First-principles data

PBE+D3(BJ) run on In2SeS (P-6m2) finished: electron band mass = 0.10 m0
PBE+D4 run on MgZn4S5 (No. 160), biaxially strained by +3% in the (0001) plane finished: electron band mass = 0.17 m0